Simulation summary

AgSb in No. 51 by mBEEF -> 193 nm refractive index 0.897, extinction coefficient at 193 nm 1.911
BaAu2AlGa in Pmm2, 1 + 1 superlattice by rSCAN -> 193 nm refractive index 1.086, extinction coefficient at 193 nm 1.843
BiAg2Sb in No. 51, 1 + 1 superlattice by r²SCAN -> 193 nm refractive index 0.898, extinction coefficient at 193 nm 1.809